DFT results

Ca substituting for Na in Na6S2O8FCl (Fm-3m) (1/12 substitution) was studied in GGA-PBEsol, where its computed highest occupied to lowest unoccupied eigenvalue gap equals 0.000 eV.
N substituting for O (site 4 of 4) in BaSrTi2O6 (Amm2) (8.33% N) was studied in HSEsol, where its computed highest occupied to lowest unoccupied eigenvalue gap equals 1.632 eV, its total magnetic moment per cell equals 1 μ_B and its maximum atom-resolved spin moment equals 0.543 μ_B.
N substituting for O (site 4 of 6) in MgZnO2 (P3m1) (16.7% N doping) was studied in PW91, where its computed highest occupied to lowest unoccupied eigenvalue gap equals 0.000 eV.
Within LDA, a neutral O interstitial defect in B20 CoSi (P213) (calculated in a cell of 32 atoms) is found to have a computed highest occupied to lowest unoccupied eigenvalue gap of 0.000 eV.
P substituting for S (site 3 of 8) in CdZn7S8 (P3m1) (12.5% P doping) was studied in r²SCAN, where its computed highest occupied to lowest unoccupied eigenvalue gap equals 0.000 eV.
Within GGA-PBE, Al2AsBi (P3m1) is found to have a computed highest occupied to lowest unoccupied eigenvalue gap of 0.000 eV.
Ge2Si7C3 (Cm) was studied in r²SCAN, where its computed highest occupied to lowest unoccupied eigenvalue gap equals 0.000 eV.
A neutral Li interstitial in SnSi5C6 (P3m1) (48-atom cell) was studied in mBJ, where its computed highest occupied to lowest unoccupied eigenvalue gap equals 0.000 eV.